Simulation summary

Compound	Symmetry	Theory	Result
CaMg2CdTe2Se2	I4/mmm	LDA	single-crystal elastic constant C33 115.5 GPa; single-crystal elastic constant C44 28.31 GPa; highest Gamma-point phonon wavenumber of the calculated cell 218.0 cm-1; Poisson's ratio (Hill) 0.265; isotropic aggregate V_P 4.418 km s⁻¹; isotropic aggregate V_S 2.499 km s⁻¹
Mo4Cr	#87	PBEsol	single-crystal elastic constant C33 492.9 GPa; single-crystal elastic constant C44 102.0 GPa; Poisson's ratio (Hill) 0.309; isotropic aggregate V_P 6.640 km s⁻¹; isotropic aggregate V_S 3.493 km s⁻¹; Θ_D (elastic) 476.2 K
Pd5Zn2Al	#139	PBEsol	single-crystal elastic constant C33 212.3 GPa; single-crystal elastic constant C44 91.27 GPa; Poisson's ratio (Hill) 0.348; isotropic aggregate V_P 5.044 km s⁻¹; isotropic aggregate V_S 2.436 km s⁻¹; Θ_D (elastic) 338.3 K
Pt3B2	#167	r2SCAN	single-crystal elastic constant C33 270.8 GPa; single-crystal elastic constant C44 127.8 GPa; Poisson's ratio (Hill) 0.350; isotropic aggregate V_P 4.754 km s⁻¹; isotropic aggregate V_S 2.283 km s⁻¹; Θ_D (elastic) 331.1 K
Ba2Sr2Zn	#139	PBEsol	single-crystal elastic constant C33 20.98 GPa; single-crystal elastic constant C44 11.01 GPa; Poisson's ratio (Hill) 0.231
ThCuAsO	#129	PBEsol	single-crystal elastic constant C33 167.8 GPa; single-crystal elastic constant C44 79.44 GPa; Poisson's ratio (Hill) 0.278; isotropic aggregate V_P 4.880 km s⁻¹; isotropic aggregate V_S 2.707 km s⁻¹; Θ_D (elastic) 355.4 K
ScRu3Sn2	#164	PBEsol	single-crystal elastic constant C33 334.9 GPa; single-crystal elastic constant C44 98.62 GPa; Poisson's ratio (Hill) 0.278; isotropic aggregate V_P 5.691 km s⁻¹; isotropic aggregate V_S 3.157 km s⁻¹; Θ_D (elastic) 415.5 K
ZrPt2Si2	#129	PBEsol	single-crystal elastic constant C33 317.0 GPa; single-crystal elastic constant C44 79.16 GPa; Poisson's ratio (Hill) 0.346; isotropic aggregate V_P 5.064 km s⁻¹; isotropic aggregate V_S 2.459 km s⁻¹; Θ_D (elastic) 327.0 K